formula, symmetry, theory, formation energy per atom [eV/atom]
Ta2Co5Ga2Ge3, Cmcm, PBE, -0.04